Formula	Space group	Case	Theory	Remark	Formation energy from the elements [eV atom⁻¹]
CuAuAgIn	Pmm2, orthorhombic	superlattice period 1 + 1	r2SCAN	doubtful: it includes the strain energy of another functional's geometry	-0.04